First-principles data

compound & space group & case & functional & result \\
\hline
Ni3In & P63/mmc & Sn substituting for In, 1 in 6 & GGA-PBEsol & cell length a 5.261 Å; c-axis length 4.166 Å; ⟨d⟩ from the doped site to its 12 NNs 2.623 Å; ΔV_atom/V_atom -0.161 % \\
PdAu4Ag4 & I4/mmm & - & r2SCAN meta-GGA & cell length a 8.706 Å; c-axis length 4.048 Å; mass density 14.35 g/cm3; average nearest-neighbor distance ⟨dNN⟩ 2.874 Å; shortest interatomic distance 2.871 Å \\